DFT results

Crystal  Symmetry  Case  Functional  Remark  Result  experimental value
rhombohedral ZrMg(11-20) surface  #166  9.1 Å thick  EAM (force field)  -  surface energy 1.42 J/m2  -
orthorhombic BaLi2Si(100) surface  #59  9.3 Å thick  PW91  doubtful: it includes the strain energy of another functional's geometry  surface energy 0.68 J/m2  -
trigonal NiTeSe  #156  Cl_Te defect, 1 out of 9  PBEsol  -  density of states within about 0.4 eV of the Fermi level 0.501 states/eV per atom  -
rhombohedral Ru3TiO8  #148  neutral V_O defect (next to 3 Ru), supercell size: 24 atoms, reference: pure elements  MACE-MPA-0 (machine-learned potential)  -  defect formation energy 3.00 eV  -
Tl3SbS4  I-43m  -  PBE  -  hole mass (harmonic mean over directions) 0.707 m_e  -
ε-manganese  -  -  r2SCAN  -  calculated band gap 0.00 eV  Mn (β, P4132): band gap 0 eV (metallic, no gap)
monoclinic ordered Hf0.5Ti0.5Si(010) surface  #11  7.4 Å thick  PBE  -  mean distance to the nearest neighbour 2.506 Å; distance between the film's outermost nuclei 5.781 Å; shortest distance between two atoms 2.384 Å  -
orthorhombic Al2GaP2As(010) surface  #44  7.8 Å thick  HSE06@PBE  -  ionization energy 5.89 eV  -
tetragonal Cd3F2Br4(100) surface  #139  7.9 Å thick  PBEsol  -  mean distance to the nearest neighbour 2.412 Å; distance between the film's outermost nuclei 8.217 Å; shortest distance between two atoms 2.084 Å  -
hexagonal AuPt(11-20) surface  #187  9.7 Å thick  PBEsol  doubtful  density of states within about 0.2 eV of the Fermi level 0.664 states/eV per atom  -
Ni  Fm-3m  (001) surface, 8.7 Å film  EAM (force field)  -  surface energy 1.88 J/m2  Ni (Fm-3m): mean surface energy 2.28 J/m² (solid-vapor surface)
Cu2NiSn  Cmcm  (001) surface, 6.5 Å film  MACE-MPA-0 (machine-learned potential)  -  surface energy 0.95 J/m2  -
monoclinic silver carbonate(001) surface  -  14.8 Å thick  rSCAN  -  ionization energy 6.55 eV  -
monoclinic FeCdCl4  #12  nanosheet, thickness of 2 layers  PBE  -  work function 5.31 eV  -
monoclinic PdPtSi2  #11  -  r2SCAN  -  density of states within about 0.4 eV of the Fermi level 0.244 states/eV per atom  -
fcc gold  -  -  PBEsol  -  density of states within about 0.4 eV of the Fermi level 0.279 states/eV per atom  -